DFT results

- HfZrTiNi4As4 in Pm, No. 6: r2SCAN resistivity × MFP, worst axis 225 ×10⁻¹⁶ Ω m²
- NiHf2N2 in I4/mmm: r2SCAN resistivity × MFP, worst axis 16.5 ×10⁻¹⁶ Ω m²
- cobalt gallium germanide Co3Ga2Ge2 in Immm, No. 71: r2SCAN resistivity × MFP, worst axis 28.1 ×10⁻¹⁶ Ω m², current spin polarization 27 %
- intermetallic V5Ni4Pd in P4/mmm, No. 123: r2SCAN resistivity × MFP, worst axis 11.7 ×10⁻¹⁶ Ω m²